Simulation summary

Crystal  System  Method  Shortest bond length between an Ta atom of the adsorbate and an Co atom of the surface [Å]  Shortest bond length between an F atom of the adsorbate and an Co atom of the surface [Å]  Largest Δr(Ta–F) upon adsorption [Å]
TaF5 adsorbed on bare Co(0001)  coverage 1.19 per nm², intact  r2SCAN+rVV10  2.66  2.07  0.112